Calculated properties

CaMgCoSnS₄ (space group P2₁/m, No. 11); r2SCAN; mass per unit volume 3.53 g/cc; energy relative to competing phases 91 meV atom⁻¹; energy of cohesion 4.14 eV/atom
AuGeP (space group P2₁3, No. 198); r2SCAN+rVV10; mass per unit volume 9.24 g/cc; energy relative to competing phases 139 meV atom⁻¹; energy of cohesion 3.83 eV/atom; N(E_F) 0.09 per eV per atom
Hf₂Zr₂Mn₆InGa (space group R3̄m, No. 166); r2SCAN; mass per unit volume 8.41 g/cc; energy relative to competing phases 63 meV atom⁻¹; energy of cohesion 4.29 eV/atom; N(E_F) 0.75 per eV per atom
BaCu3O4 (space group P4/mmm); r2SCAN+U; mass per unit volume 5.44 g/cc
Ba2AgAu6 (space group Pm); r2SCAN; mass per unit volume 11.46 g/cc; energy relative to competing phases 25 meV atom⁻¹; energy of cohesion 3.61 eV/atom; N(E_F) 0.31 per eV per atom
LiCoO₂ (space group Pna2₁, No. 33); r2SCAN+U; mass per unit volume 3.77 g/cc; energy relative to competing phases 152 meV atom⁻¹ [observed: LiCoO2 (α-NaFeO2 type, R-3m): density = 5.1 g/cm³ (theoretical (X-ray) density)]
GeWO5 (space group P-1); r2SCAN+rVV10; mass per unit volume 7.71 g/cc; energy relative to competing phases 57 meV atom⁻¹; energy of cohesion 5.91 eV/atom
TiMnGe2 (space group Pbam); r2SCAN; mass per unit volume 6.95 g/cc; energy relative to competing phases 36 meV atom⁻¹; energy of cohesion 4.32 eV/atom; N(E_F) 0.44 per eV per atom
stannite Cu₂HgSiTe₄ (space group I4̄2m, No. 121); r2SCAN+rVV10; mass per unit volume 6.53 g/cc; energy relative to competing phases 0 meV atom⁻¹; energy of cohesion 3.11 eV/atom [observed: density = 6.551 g/cm³ (stannite, 300 K, X-ray)]
TlF₂ (space group R3̄m, No. 166); r2SCAN; mass per unit volume 8.04 g/cc; energy of cohesion 3.28 eV/atom
AlCr₂TiN₄ (space group P3m1, No. 156); r2SCAN; mass per unit volume 5.12 g/cc; energy relative to competing phases 104 meV atom⁻¹; energy of cohesion 5.52 eV/atom; N(E_F) 0.26 per eV per atom
Li5Mn2O8 (space group Pm); r2SCAN+U; mass per unit volume 2.70 g/cc; N(E_F) 0.45 per eV per atom
SrSc2SiO6 (space group P4/nmm); r2SCAN; mass per unit volume 4.65 g/cc; energy relative to competing phases 323 meV atom⁻¹; energy of cohesion 6.40 eV/atom
MgInSi (space group Pnma); r2SCAN; mass per unit volume 4.37 g/cc; energy relative to competing phases 208 meV atom⁻¹; energy of cohesion 2.82 eV/atom; N(E_F) 0.25 per eV per atom
PAt₃O₄ (space group Pbcn, No. 60); r2SCAN+rVV10; mass per unit volume 6.28 g/cc; energy relative to competing phases -64 meV atom⁻¹
Sr₂TiGeO₆ (space group Fm3̄m, No. 225); r2SCAN; mass per unit volume 5.68 g/cc; energy relative to competing phases 6 meV atom⁻¹; energy of cohesion 5.88 eV/atom
Y₂Ge₂VN₅ (space group P2₁, No. 4), spin-unpolarized; r2SCAN; mass per unit volume 5.14 g/cc; energy of cohesion 5.48 eV/atom
VMoO5F (space group Pm); r2SCAN+rVV10; mass per unit volume 4.26 g/cc; energy of cohesion 5.60 eV/atom
ZnRh₂SiS₆ (space group P2₁, No. 4); r2SCAN+rVV10; mass per unit volume 4.50 g/cc; energy relative to competing phases 36 meV atom⁻¹; energy of cohesion 4.37 eV/atom
CuAl2-type FeGe₂; OFR2; mass per unit volume 8.03 g/cc; N(E_F) 0.19 per eV per atom [observed: density = 7.7 g/cm³ (tetragonal)]
V₄CP₂ (space group P6̄2m, No. 189); r2SCAN; mass per unit volume 5.63 g/cc; energy relative to competing phases -5 meV atom⁻¹; energy of cohesion 5.58 eV/atom; N(E_F) 0.71 per eV per atom
CoWO₃(SeO₄) (space group Pmn2₁, No. 31); r2SCAN+U+rVV10; mass per unit volume 5.63 g/cc
NiGaTe2 (space group Pc); r2SCAN+rVV10; mass per unit volume 6.65 g/cc; energy relative to competing phases 77 meV atom⁻¹; energy of cohesion 3.50 eV/atom; N(E_F) 0.18 per eV per atom
NbPTe₃Se (space group P2, No. 3); r2SCAN+rVV10; mass per unit volume 6.25 g/cc; energy relative to competing phases 74 meV atom⁻¹; energy of cohesion 3.80 eV/atom; N(E_F) 0.24 per eV per atom